Computed values

r2SCAN meta-GGA gives ordered Zr$_{0.5}$Ti$_{0.5}$ [Amm2] an elastic modulus c$_{11}$ of 176 GPa, an elastic modulus c$_{12}$ of 86.9 GPa, an elastic modulus c$_{13}$ of 66.0 GPa, an elastic modulus c$_{22}$ of 136 GPa, an elastic modulus c$_{23}$ of 72.9 GPa and an elastic modulus c$_{33}$ of 164 GPa.
r2SCAN meta-GGA predicts that Ti6IrBi2 [P-62m] has a B$_0$ of 108 GPa.
r2SCAN meta-GGA gives Sc$_3$Pd$_5$Ag [P6$_3$/mcm] an average atomic basin volume of scandium from Bader analysis of 10.3 Å3, an average atomic basin volume of palladium from Bader analysis of 20.6 Å3 and an average atomic basin volume of silver from Bader analysis of 18.4 Å3.
r2SCAN meta-GGA gives Y$_2$BiPuO$_8$ [Cmmm] an unsigned on-site spin magnetic moment (Pu, w/ SOC) of 1.18 μ_B.
r2SCAN meta-GGA predicts that Mn2SnS4 [Cmmm] has a dE_g/dP of -65.8 meV/GPa, a theoretical bandgap volume deformation potential α$_V$ of 3.84 eV, a theoretical rate of change of the minimum vertical gap with the natural logarithm of volume of 3.85 eV, a normalized volume derivative of the magnetic moment, (V/M)(dM/dV) of 0.21 and a bulk modulus of 58.4 GPa.
r²SCAN+U shifted to the HSE06 gap predicts that Ac2U2O7 [Fd-3m] has an α$_{dir}$(589 nm) of 0.97 per μm and a limiting efficiency of a 0.5-micrometre-thick solar cell based on the direct absorption spectrum of 17.9 %.
HSE06 hybrid DFT predicts that Mg$_2$SnBr$_6$ [P$\bar{3}$1m] has a theoretical energy gap of 3.61 eV.
r2SCAN meta-GGA gives NiIr$_2$ [P$\bar{3}$m1] a B$_0$ of 312 GPa.